When an orthorhombic (Pca2_1) Hf0.5Zr0.5O2(111) ferroelectric capacitor with Ru(0001) electrodes at zero bias (6 cation planes thick, ordered alloy, hcp Ru strained to fit the film, abrupt single-domain model, polarization counted from cubic fluorite, polarized from bottom to top, with one added H atom just under cation plane 3 from the bottom (by its place in the cubic fluorite), one per 45 Å², neutral cell) is calculated with r2SCAN+rVV10 (remark: not checked against measurements), the distance from the added H to the nearest O (after relaxation) is 0.97 Å and the distance from the added H to the nearest Hf (after relaxation) is 2.42 Å.